Computed values

MgO6Pb2Te (space group #225) by DFT (r2SCAN) => shear modulus 72 GPa, Young's modulus 183 GPa
HfTiIr (space group Imma), (011) surface by DFT (r2SCAN) => surface energy 2.5 J/m²
MgNi (space group #221) by DFT (r2SCAN) => energy of formation -0.1 eV per atom
NiMo6Te8 (space group P1) by DFT (r2SCAN) => shear modulus 26 GPa, Young's modulus 65 GPa
orthorhombic CaO3V by r2SCAN+U => net moment 0.0 μB per atom
As3Ga5Te3 (space group #25) by hybrid DFT (HSE06) => calculated least direct gap 0.36 eV, density 5.42 g/cm³, energy above competing phases 18 meV/atom
FeMo4O15Sr5 (space group #12) by DFT (r2SCAN) (remark: the magnetic order is undecided) => largest atomic moment 3.73 μB, magnetisation 0.00 T, size of the spin polarisation at Fermi level 0.00 %, lead of parallel spins over the best other order -32 meV per magnetic atom
Rh8Sm3Sn4 (space group #225) by DFT (r2SCAN) => energy of formation -0.7 eV per atom
AsScTe (space group #62) by DFT (r2SCAN) => energy of formation -1.1 eV per atom
BaIr2Ni (space group #160) by DFT (r2SCAN) (remark: the magnetic order is undecided) => largest atomic moment 0.55 μB, magnetisation 0.00 T, size of the spin polarisation at Fermi level 0.00 %, lead of parallel spins over the best other order -3 meV per magnetic atom
Al3BiCr4Mg4S16 (space group #10) by hybrid DFT (HSE06) => net moment 0.0 μB per atom
stannite Cu2HgS4Sn by DFT (r2SCAN) => shear modulus 25 GPa, Young's modulus 66 GPa
BeCu2S4Sn (space group #82), elements: metals by DFT (r2SCAN) => energy of the cheapest swap of two unlike atoms 0.44 eV
Bi16O25 (space group #121) by DFT (r2SCAN) => volume 17 Å³ per atom
CeO24Zr11 (space group #1) by DFT (r2SCAN) => volume 12 Å³ per atom
Co3Si2Sn (space group #1) by DFT (r2SCAN) => shear modulus 68 GPa, Young's modulus 176 GPa